First-principles data

We ran GGA-PBEsol on wurtzite-type GaN with gadolinium substituted on 8.33% of the cation sites ((0001)-oriented film at +1% biaxial strain, single Ga₄₄Gd₄N₄₈ special quasirandom structure, monodomain) (remark: not checked against measurements) and found that its second-order elastic constant C11 is 289 GPa, its second-order elastic constant C12 is 115 GPa, its second-order elastic constant C13 is 98 GPa, its second-order elastic constant C33 is 301 GPa and its second-order elastic constant C44 is 83 GPa.
We ran r²SCAN on wurtzite GaN co-doped with Ca (8.33% of cation sites) and Hf (8.33% of cation sites) ((0001)-oriented film at +2% biaxial strain, single Ga₄₀Ca₄Hf₄N₄₈ special quasirandom structure, monodomain) (remark: not checked against measurements) and found that its second-order elastic constant C11 is 271 GPa, its second-order elastic constant C12 is 107 GPa, its second-order elastic constant C13 is 97 GPa, its second-order elastic constant C33 is 264 GPa and its second-order elastic constant C44 is 86 GPa.
We ran LDA on Hf₀.₅Zr₀.₅O₂ (polar orthorhombic Pca2₁) doped with Gd on 6.25% of the cation sublattice and charge-balanced by vacancies on 1.56% of O sites ((001) film, -2% biaxial strain, Hf₁₅Zr₁₅Gd₂O₆₃ SQS cell, single domain, axis 1 = long axis, axis 3 ∥ P (fluorite reference)) (remark: not checked against measurements) and found that its second-order elastic constant C11 is 442 GPa, its second-order elastic constant C22 is 389 GPa, its second-order elastic constant C33 is 409 GPa, its second-order elastic constant C23 is 148 GPa, its second-order elastic constant C13 is 155 GPa and its second-order elastic constant C12 is 207 GPa.
We ran r²SCAN on wurtzite-type AlN with yttrium substituted on 33.3% of the cation sites ((0001)-oriented film at -1% biaxial strain, single Al₃₂Y₁₆N₄₈ special quasirandom structure, monodomain) (remark: not checked against measurements) and found that its second-order elastic constant C11 is 260 GPa, its second-order elastic constant C12 is 135 GPa, its second-order elastic constant C13 is 124 GPa, its second-order elastic constant C33 is 240 GPa and its second-order elastic constant C44 is 69 GPa.
We ran r²SCAN+rVV10 on wurtzite-type AlN with yttrium substituted on 8.33% of the cation sites ((0001)-oriented film at +2% biaxial strain, single Al₄₄Y₄N₄₈ special quasirandom structure, monodomain) (remark: not checked against measurements) and found that its second-order elastic constant C11 is 329 GPa, its second-order elastic constant C12 is 118 GPa, its second-order elastic constant C13 is 110 GPa, its second-order elastic constant C33 is 283 GPa and its second-order elastic constant C44 is 118 GPa.
We ran r²SCAN on wurtzite ZnO with Be on 16.7% of the cation sites (stress-free, one quasi-random Zn40Be8O48 cell, single domain) (remark: not checked against measurements) and found that its second-order elastic constant C11 is 230 GPa, its second-order elastic constant C12 is 128 GPa, its second-order elastic constant C13 is 113 GPa, its second-order elastic constant C33 is 243 GPa and its second-order elastic constant C44 is 47 GPa.
When wurtzite-type Al₀.₆₇Sc₀.₃₃N with yttrium substituted on 8.33% of the cation sites ((0001)-oriented film at -2% biaxial strain, single Al₂₈Sc₁₆Y₄N₄₈ special quasirandom structure, monodomain) is calculated with LDA (remark: not checked against measurements), the second-order elastic constant C11 is 283 GPa, the second-order elastic constant C12 is 162 GPa, the second-order elastic constant C13 is 139 GPa, the second-order elastic constant C33 is 222 GPa and the second-order elastic constant C44 is 79 GPa.
When Pca21-phase Hf₀.₅Zr₀.₅O₂ with scandium on 6.25% of its cation sites, 1.56% of its O sites vacant to compensate and a further 3.12% vacant without compensation (fully relaxed (zero stress), one Hf₁₅Zr₁₅Sc₂O₆₁ SQS realization, single ferroelectric domain, Voigt axes 1 ∥ long lattice vector and 3 ∥ P counted from fluorite) is calculated with r²SCAN (remark: not checked against measurements), the second-order elastic constant C11 is 346 GPa, the second-order elastic constant C22 is 376 GPa, the second-order elastic constant C33 is 371 GPa, the second-order elastic constant C23 is 125 GPa, the second-order elastic constant C13 is 106 GPa and the second-order elastic constant C12 is 137 GPa.
We ran r²SCAN+rVV10 on Pca2_1 Hf₀.₅Zr₀.₅O₂:(Gd,Ce) with 6.25% Gd and 3.12% Ce on the cation sublattice and 1.56% charge-compensating V_O on the O sublattice (fully relaxed (zero stress), one Zr₁₅Hf₁₄Gd₂CeO₆₃ SQS realization, single ferroelectric domain, Voigt axes 1 ∥ long lattice vector and 3 ∥ P counted from fluorite) (remark: not checked against measurements) and found that its second-order elastic constant C11 is 365 GPa, its second-order elastic constant C22 is 379 GPa, its second-order elastic constant C33 is 375 GPa, its second-order elastic constant C23 is 127 GPa, its second-order elastic constant C13 is 119 GPa and its second-order elastic constant C12 is 147 GPa.
We ran GGA-PBEsol on Pca2_1 Hf₀.₅Zr₀.₅O₂:(Y,Ga) with 3.12% Y and 3.12% Ga on the cation sublattice and 1.56% charge-compensating V_O on the O sublattice (fully relaxed (zero stress), one Hf₁₅Zr₁₅YGaO₆₃ SQS realization, single ferroelectric domain, Voigt axes 1 ∥ long lattice vector and 3 ∥ P counted from fluorite) (remark: not checked against measurements) and found that its second-order elastic constant C11 is 348 GPa, its second-order elastic constant C22 is 380 GPa, its second-order elastic constant C33 is 376 GPa, its second-order elastic constant C23 is 130 GPa, its second-order elastic constant C13 is 112 GPa and its second-order elastic constant C12 is 145 GPa.
We ran HSE on Al₀.₇₅Sc₀.₂₅N (wurtzite), Si content 18.8% of cation sites, compensating cation vacancies 6.25% of cation sites (single-domain, fully relaxed Al₂₄Sc₁₂Si₉N₄₈ supercell, one special quasi-random structure) (remark: not checked against measurements) and found that its second-order elastic constant C11 is 314 GPa, its second-order elastic constant C12 is 144 GPa, its second-order elastic constant C13 is 113 GPa, its second-order elastic constant C33 is 203 GPa and its second-order elastic constant C44 is 107 GPa.
We ran r²SCAN+rVV10 on wurtzite-type AlN with scandium substituted on 25% of the cation sites (single-domain, fully relaxed Al₃₆Sc₁₂N₄₈ supercell, one special quasi-random structure) and found that its second-order elastic constant C11 is 333 GPa, its second-order elastic constant C12 is 150 GPa, its second-order elastic constant C13 is 130 GPa, its second-order elastic constant C33 is 248 GPa and its second-order elastic constant C44 is 107 GPa.
We ran GGA-PBEsol on wurtzite GaN co-doped with Ca (33.3% of cation sites) and Ta (16.7% of cation sites) (single-domain, fully relaxed Ga₂₄Ca₁₆Ta₈N₄₈ supercell, one special quasi-random structure) (remark: not checked against measurements) and found that its second-order elastic constant C11 is 153 GPa, its second-order elastic constant C12 is 82 GPa, its second-order elastic constant C13 is 68 GPa, its second-order elastic constant C33 is 97 GPa and its second-order elastic constant C44 is 43 GPa.
We ran HSE on wurtzite-type Ga₀.₇₅Sc₀.₂₅N with lutetium substituted on 12.5% of the cation sites (single-domain, fully relaxed Ga₃₀Sc₁₂Lu₆N₄₈ supercell, one special quasi-random structure) (remark: not checked against measurements) and found that its second-order elastic constant C11 is 272 GPa, its second-order elastic constant C12 is 139 GPa, its second-order elastic constant C13 is 122 GPa, its second-order elastic constant C33 is 202 GPa and its second-order elastic constant C44 is 81 GPa.
We ran r²SCAN+rVV10 on wurtzite AlN co-doped with Mg (8.33% of cation sites) and Ti (8.33% of cation sites) (single-domain, fully relaxed Al₄₀Mg₄Ti₄N₄₈ supercell, one special quasi-random structure) (remark: not checked against measurements) and found that its second-order elastic constant C11 is 368 GPa, its second-order elastic constant C12 is 142 GPa, its second-order elastic constant C13 is 116 GPa, its second-order elastic constant C33 is 312 GPa and its second-order elastic constant C44 is 112 GPa.
When wurtzite Al0.67Sc0.33N with Si on 8.33% of the cation sites and C on 8.33% of the anion sites (stress-free, one quasi-random Al28Sc16Si4C4N44 cell, single domain) is calculated with LDA (remark: not checked against measurements), the second-order elastic constant C11 is 313 GPa, the second-order elastic constant C12 is 165 GPa, the second-order elastic constant C13 is 138 GPa, the second-order elastic constant C33 is 194 GPa and the second-order elastic constant C44 is 107 GPa.